{"compound": "triclinic Sc3AuO6", "space_group": "P-1, triclinic", "system": "300 K", "method": "r2SCAN", "force from third-order IFCs as % of that from second-order IFCs at classical thermal displacements": 15, "4ph percentage of the scattering rate of heat-carrying modes": 5, "percentage of lattice thermal conductivity from wave-like tunnelling": 6}
{"compound": "orthorhombic ScYO3", "space_group": "Imma, orthorhombic", "system": "n-type carriers", "method": "HSE06 + spin-orbit coupling", "(PF/τ)_max (300 K, abs(S) ≥ 100 μV/K) [×10¹⁰ W/(m K² s)]": 3.2, "(PF/τ)_max (600 K, abs(S) ≥ 100 μV/K) [×10¹⁰ W/(m K² s)]": 11}
{"compound": "CeHf3O8", "space_group": "P1", "method": "r2SCAN", "αV/3 at 300 K [×10⁻⁶ K⁻¹]": 7.5, "average linear CTE (300–1000 K) [×10⁻⁶ K⁻¹]": 8.7, "fully quasi-harmonic thermal expansion coefficient at 300 K [×10⁻⁶ K⁻¹]": 7.9, "Gruneisen constant at 300 K": 1.67, "rate of pressure rise with temperature at constant volume at 300 K [MPa/K]": 4.6, "ΔVZP/V_static [% of volume]": 0.61}
{"compound": "orthorhombic ZnBa2P2", "space_group": "Cmc21, orthorhombic", "method": "HSE06", "high-frequency dielectric constant ε∞": 8.06, "refr. index": 2.84, "double refraction": 0.177, "sub-bandgap reflectance": 0.229, "electronic dipole polarizability [Å³ per formula unit]": 24.8}
{"compound": "monoclinic CuSeO3", "space_group": "P21/c, monoclinic", "system": "600 K", "method": "r2SCAN+rVV10", "lattice thermal conductivity κL in the a direction [W/(m·K)]": 2.2, "lattice thermal conductivity along [010] [W/(m·K)]": 2.5, "c-axis lattice thermal conductivity [W/(m·K)]": 3.4}
{"compound": "rhombohedral ULi7O6", "space_group": "R3, rhombohedral", "system": "300 K", "method": "r2SCAN+U", "phonon thermal conductivity [W/(m·K)]": 4.0, "isotope-pure lattice thermal conductivity (LTC) [W/(m·K)]": 4.0, "lattice thermal conductivity at a crystallite size of 100 nm [W/(m·K)]": 2.9, "thermal diffusivity due to phonons [mm²/s]": 1.3, "CV/V [MJ/(m³ K)]": 3.04, "heat-capacity-weighted mean anharmonic linewidth relative to frequency (%)": 4.7}
{"compound": "tetragonal AlNaTe2", "space_group": "I4/mcm, tetragonal", "method": "r2SCAN+rVV10", "average on-site IFC (Na) [N/m]": 13, "average on-site IFC (Al) [N/m]": 131, "average on-site IFC (Te) [N/m]": 95}
{"compound": "antiperovskite Li3OBr", "method": "r2SCAN", "hull distance [meV atom⁻¹]": 40, "cohesion energy [eV per atom]": 3.63, "density [g/cm3]": 3.14}
{"compound": "KYSiS4", "space_group": "P21", "system": "at 600 K", "method": "r2SCAN", "phonon frequency below which 50% of the heat is carried for a grain size of 100 nm [cm^-1]": 41, "phonon frequency below which 90% of the heat is carried for a grain size of 100 nm [cm^-1]": 197}
{"compound": "MgBeSn2P4", "space_group": "I-4", "method": "HSE06 + spin-orbit coupling", "S_undoped(900 K) with DOS scattering [μV/K]": -352}
{"compound": "LiAg3O2", "space_group": "Ibam", "method": "r2SCAN", "rms vibrational amplitude of lithium along a single axis at T = 298 K [Å]": 0.122, "rms vibrational amplitude of silver along a single axis at T = 298 K [Å]": 0.118, "rms vibrational amplitude of oxygen along a single axis at T = 298 K [Å]": 0.111}
{"compound": "monoclinic Cr2GaNaO8", "space_group": "C2/m, monoclinic", "system": "hole carriers", "method": "HSE06 + spin-orbit coupling", "Seebeck coefficient S at T = 900 K and doping concentration 1e+18 cm⁻³ [μV/K]": 791, "Seebeck coefficient S at T = 900 K and doping concentration 1e+19 cm⁻³ [μV/K]": 592, "Seebeck coefficient S at T = 900 K and doping concentration 1e+20 cm⁻³ [μV/K]": 394, "Seebeck coefficient S at T = 900 K and doping concentration 1e+21 cm⁻³ [μV/K]": 197}
{"compound": "NaGaO2", "space_group": "R-3m", "system": "at 300 K", "method": "r2SCAN", "median mean free path (MFP) of heat-conducting phonons [nm]": 21, "median group velocity of heat-carrying phonons [km s⁻¹]": 3.9, "thermal-conductivity-weighted median phonon lifetime [ps]": 4.8}
{"compound": "GaAlCr2O6", "space_group": "R3", "method": "r2SCAN+U", "r.m.s. amplitude of thermal vibration of O along the c-axis at T = 298 K [Å]": 0.064, "square root of the mean-square displacement (MSD) of O along an axis normal to c at 298 K [Å]": 0.060}
{"compound": "monoclinic SnHgCu2TeS3", "space_group": "Cm, monoclinic", "system": "n-type carriers", "method": "r2SCAN + spin-orbit coupling", "remark": "The undoped crystal's own electrons and holes change the coefficient by 10 μV/K or more up to 10¹⁸ per cm³ at 300 K, up to 10¹⁹ at 600 K and up to 10²⁰ at 900 K, and the second set's often at heavier doping and lower temperature too. Those values hang on the gap, and on giving electrons and holes the same relaxation time. r2SCAN usually makes a gap too narrow. HSE06 gives these bands a gap of 0.51 eV", "Seebeck coefficient S at T = 600 K and doping concentration 1e+18 cm⁻³ [μV/K]": -70, "Seebeck coefficient S at T = 600 K and doping concentration 1e+19 cm⁻³ [μV/K]": -102, "Seebeck coefficient S at T = 600 K and doping concentration 1e+20 cm⁻³ [μV/K]": -87}
{"compound": "trigonal MgSr3Si2O8", "space_group": "P-3m1, trigonal", "method": "r2SCAN", "remark": "has imaginary modes; without LO-TO splitting", "highest-frequency Γ mode without LO–TO splitting [cm^-1]": 1036}